First-principles data

HSE06 on r2SCAN geometries run on amorphous InGaZnO4 (cooled at 3 K/ps), Ga atom (bonded to 4 O; 2.88 Å from the defect) at an O vacancy (charge +2; the missing O was bonded to 2 In, 1 Ga and 1 Zn; nearest metals In at 2.4 Å, In at 2.5 Å, Zn at 2.5 Å, Ga at 2.9 Å and Ga at 3.4 Å) (remark: such values missed their lab check; a learned potential made the glass) finished: NQCC C_Q for Ga-71 = 22.6 MHz